Simulation summary

Calculations on SrLaZnTl (space group No. 129) with r²SCAN yield an atomic volume of 31 Å³/atom.